Calculated properties

[PBE0-D3(BJ)//ωB97X-D3(BJ)] the gas-phase dissociative electron attachment e⁻ + InMe3(py) → InMe2(py)⁻ (as loosely held pieces) + CH3, py: pyridine (remark: not checked against measurements): thermochemical threshold at 0 K = 1.82 eV
[r²SCAN-D4//ωB97X-D3(BJ)] RhI⁺ formation from gas-phase RhOI (e⁻ + RhOI → RhI⁺ + O + 2e⁻) (remark: not checked against measurements; includes a large, rough spin-orbit shift; a ground state's spin is unsure): thermochemical threshold at 0 K = 12.37 eV
[CCSD(T)//ωB97X-D3(BJ)] electron-impact ion-pair formation from gas-phase Hf(SH) giving Hf⁺ + SH⁻ (remark: not checked against measurements; an atom's spin-orbit lowering may be too small; the neutral has a lower form): thermochemical threshold at 0 K = 7.99 eV
[ωB97M-V//ωB97X-D3(BJ)] O atom elimination from WO2I upon gas-phase electron capture to leave the WOI⁻ anion (remark: not checked against measurements; a ground state's spin is unsure): thermochemical threshold at 0 K = 4.95 eV
[B2GP-PLYP-D3(BJ)//ωB97X-D3(BJ)] the gas-phase dissociative electron attachment e⁻ + Hacnac → CH3NHC(CH2)CHC(O)CH3 + H⁻, parent molecule: 4-methylamino-3-penten-2-one (remark: not checked against measurements): thermochemical threshold at 0 K = 3.34 eV
[ωB97M-V//ωB97X-D3(BJ)] ion-pair production in the gas phase (e + Ru(CO)3(NH3) → CO⁺ + Ru(CO)2(NH3)⁻ + e) (remark: not checked against measurements): thermochemical threshold at 0 K = 15.30 eV
[CCSD(T)//ωB97X-D3(BJ)] gas-phase dissociative electron attachment e⁻ + GaMeF2 → GaMeF + F⁻ (remark: not checked against measurements): thermochemical threshold at 0 K = 2.24 eV
[ωB97M-V//ωB97X-D3(BJ)] ionizing electron–Ir(O2CH)3 collision in the gas phase that yields the Ir(O2CH)2 cation, a neutral O2CH fragment and 2 free electrons (remark: not checked against measurements): thermochemical threshold at 0 K = 12.14 eV
[ωB97M-V//ωB97X-D3(BJ)] gas-phase dissociative ionization e⁻ + Ru(Me-amd)(CO)2 → Ru(Me-amd)(CO)⁺ + CO + 2 e⁻, Me-amd: N,N'-dimethylacetamidinato (remark: not checked against measurements; far from the other functionals): thermochemical threshold at 0 K = 8.57 eV
[B2GP-PLYP-D3(BJ)//ωB97X-D3(BJ)] appearance of Cl⁺ from gaseous InClI under electron impact (co-products: InI + 2 e⁻) (remark: not checked against measurements): thermochemical threshold at 0 K = 14.81 eV
[B2GP-PLYP-D3(BJ)//ωB97X-D3(BJ)] appearance of Cl⁺ from gaseous BCl2 under electron impact (co-products: BCl + 2 e⁻) (remark: not checked against measurements): thermochemical threshold at 0 K = 16.41 eV
[r²SCAN-D4//ωB97X-D3(BJ)] gas-phase ion-pair formation e⁻ + MoO2Cl(OEt) → MoO2Cl⁻ + OEt⁺ (rearranged) + e⁻ (remark: not checked against measurements; a ground state's spin is unsure): thermochemical threshold at 0 K = 8.30 eV